DFT results

We ran HSE06 ΔSCF on r²SCAN geometries on an O atom (neighbours Zn at 1.82 Å (which has 3 O), Ga at 1.88 Å (4 O), Zn at 1.90 Å (4 O); 2.99 Å from the defect) at an O vacancy (charge 0; the missing O was bonded to 2 Ga and 1 Zn; nearest metals Ga at 1.6 Å, Ga at 1.7 Å, Zn at 2.6 Å, Ga at 3.3 Å and Zn at 3.5 Å) in a-InGaZnO<sub>4</sub> (low density, 5.24 g/cc) (remark: not checked against measurements; a learned potential made the glass) and found that its O 1s core-level shift (CLS) from the mean O binding energy in the pristine film is 0.51 eV.
We ran PBEsol ΔSCF on r²SCAN geometries on a defect pair of Cl at the O position and a missing Zr atom (Cl<sub>O</sub>–V<sub>Zr</sub>) in baddeleyite (ZrO<sub>2</sub>) (charge -3, on the O site with 3 Zr at 2.05 to 2.16 Å, atom: O with 2 Zr at 1.92 to 2.00 Å, 2.2 Å from the defect) (remark: such values missed their lab check) and found that its O 1s core-level shift relative to the same site in the perfect crystal is -1.26 eV and its O 1s BE shift referenced to the mean over O sites in the pristine host is -1.48 eV.
We ran HSE06 ΔSCF on an O atom (bonded to 2 Si at 1.61 Å with an angle of 155°; 6.7 Å into the amorphous SiO2 from the interface) in a stack of monoclinic ZrO2(001) on amorphous SiO2 (remark: atoms' shifts narrowly missed their lab check; one small model of the interface; includes this model's interface dipole) and found that its O 1s BE shift vs. the mean BE inside m-ZrO<sub>2</sub> is 2.01 eV.
When an O atom (bonded to 2 Si of the surface; one of 3 alike) of reacted O3 (split into 3 × O (on Si)) on Si0.5Ge0.5(100), with OH on each dimer's Si and H on its Ge, on alternate sides of the row (coverage 0.82 per nm²) is calculated with PBEsol ΔSCF on r²SCAN+rVV10 geometries (remark: not checked against measurements; one random arrangement of the alloy; other products may be lower), the BE(O 1s) − BE(O 1s, O bonded to O in O<sub>3</sub> gas) is -6.27 eV.